DFT results

PBEsol predicts that ZnTa₄In₅ (P4/mmm) has a volume of 19 Å³/atom. WC predicts that In₂Ga₂N₃As (Pm) (remark: doubtful: it includes the strain energy of another functional's geometry) has a formation energy of 0.1 eV/atom.